AuGeAs2 in C2/m, #12 / TM / atomic volume: 19.4 Å3/atom
Au2MgCa in P4/mmm, #123 / PBEsol / C13: 56.93 GPa / C33: 115.8 GPa / C44: 33.74 GPa / polycrystalline Poisson's ratio ν (Hill average): 0.327 / polycrystalline longitudinal sound velocity: 3.375 km s⁻¹ / shear sound speed (polycrystalline): 1.712 km s⁻¹
ScSrBa2 in F-43m, #216 / PBEsol / C44: 15.92 GPa / directionally averaged bare plasma frequency: 2.373 eV / ρ_0λ averaged over transport directions: 23.02 10⁻¹⁶ Ω m² / polycrystalline Poisson's ratio ν (Hill average): 0.228 / polycrystalline longitudinal sound velocity: 2.715 km s⁻¹ / shear sound speed (polycrystalline): 1.611 km s⁻¹
Hg2Cd2Se3Te in Pm, -1.5% biaxial strain in the (100) plane / Stillinger-Weber (force field) (remark: without LO-TO splitting) / top zone-centre optical mode: 243 cm^-1